| Compound | Space group | System | Method | Remark | Result |
|---|---|---|---|---|---|
| orthorhombic ZnGeO3 | Pnma | - | N12-SX | - | onset energy of strong light absorption (abs. coeff. 10/μm) 5.222 eV; reflectivity at 589 nm 10.57 %; index of refraction at 589 nm 1.963; k at 589 nm 0.000; index of refraction at 193 nm 2.228; k at 193 nm 0.303 |
| hexagonal ZrWN2 | P-6 | - | TPSS | - | density of electronic states g(E) within roughly 0.4 eV on either side of the Fermi level 0.174 states/eV per atom |
| trigonal In4NAs3 | P3m1 | - | DFT-HSE06 | - | volume 25 A^3/atom |
| hexagonal Fe6GaGe | P-6m2 | -2% (0001) biaxial strain | DFT-PBEsol | - | reflectivity at 589 nm 61.45 %; index of refraction at 589 nm 3.033; k at 589 nm 3.900; index of refraction at 193 nm 1.893; k at 193 nm 2.173 |
| trigonal SrY2S3 | P-3m1 | P3m1 atomic arrangement with 33% mixed pairs | MACE-MPA-0 (machine-learned potential) | doubtful: a label or description may not fit the structure that was computed | energy relative to the P-3m1 ordering with 33% unlike pairs 6.726 meV atom⁻¹ |
| tetragonal KCrF2Cl2 | P4/mmm | in the unit cell of KTiF2Cl2 | DFT-r2SCAN | - | magnetic moment per atom 0.5 μB/atom |
| orthorhombic InGa3P2Sb2 | Cmm2 | - | SG4 | - | θD from the mean sound velocity 283.5 K |
| tetragonal CoNiAl2 | P4/mmm | - | SevenNet-0 (machine-learned potential) | without LO-TO splitting | highest Γ-point phonon frequency 312 cm⁻¹ |
| tetragonal B5PBi2Sb2 | I-4m2 | - | PET-OMAD-S (machine-learned potential) | - | polycrystalline shear modulus in the Voigt-Reuss-Hill approximation 65.80 GPa; VRH-averaged elastic modulus E 161.3 GPa; C11 202.3 GPa; C12 35.03 GPa; C13 57.81 GPa; C33 176.5 GPa |
| orthorhombic LaIrPd | Imma | - | DFT (LDA) | - | density of electronic states g(E) within roughly 0.2 eV on either side of the Fermi level 0.672 states/eV per atom |
| orthorhombic tridymite (SiO2) | C2221 | +1.8% shear strain between [001] and [100] | N12 | - | strain-induced change in total energy 0.026 meV atom⁻¹; shear stress τ 0.354 GPa |
| Eu2BiSb2 | Immm | -1% uniaxial strain along [010] | DFT-PBEsol | - | maximum first-shell Bi–neighbour separation r_max 3.301 Å; strain averaged over the two transverse directions 0.228 % |
| rhombohedral MoCo3Si4 | R3 | +1% (0001) biaxial strain | DFT-r2SCAN | - | density of electronic states g(E) within roughly 0.2 eV on either side of the Fermi level 0.710 states/eV per atom; strain-induced change in total energy 2.545 meV atom⁻¹; avg. in-plane stress (+ = tension) 3.258 GPa |
| rhombohedral ordered In0.5Al0.5Te | R-3m | - | RPA@r2SCAN | - | heat of formation -0.4 eV atom⁻¹ |
| ZrOTe | P63mc | - | TM | - | density of electronic states g(E) within roughly 0.2 eV on either side of the Fermi level 0.271 states/eV per atom |
| orthorhombic TiNbRu4Co2 | Pmm2 | - | SevenNet-0 (machine-learned potential) | - | volume 14 A^3/atom |
| tetragonal Sr2Pt3LiSb4 | P-4m2 | - | r2SCAN+SOC | - | heat of formation -0.9 eV atom⁻¹ |
| rhombohedral BiAlO3 | R3c | - | mBJ | - | theoretical E_gap 4.1 eV |
| monoclinic CrPd2O6 | C2/m | ferromagnetic (010) planes stacked antiferromagnetically | DFT-HSE06 | - | theoretical E_gap 1.3 eV |
| LaSH | P-6m2 | at 3 GPa | evGW0@r2SCAN | - | theoretical E_gap 3.7 eV |
| wurtzite-derived Zn2PN3 | - | uniaxial strain ∥ [100]: +1.2% | DD-r2SCANH | - | theoretical minimum direct band gap 5.481 eV |
| Mg2Ni | Fm-3m | - | DFT-PBEsol | - | density of electronic states g(E) within roughly 0.2 eV on either side of the Fermi level 0.387 states/eV per atom; average Fermi velocity 7.659 10⁵ m/s; energy per atom referenced to the P6222 structure 244.8 meV atom⁻¹ |
| trigonal Zr2PdAuGa2 | P-3m1 | P-3m1 atomic arrangement with 25% mixed pairs | vdW-DF-cx | - | density of electronic states g(E) within roughly 0.4 eV on either side of the Fermi level 0.551 states/eV per atom |
| hexagonal ordered Ta3Ga0.5Al0.5 | P-6m2 | in the unit cell of Zr6GaAl | v2-sregTM | - | density of electronic states g(E) within roughly 0.2 eV on either side of the Fermi level 1.482 states/eV per atom |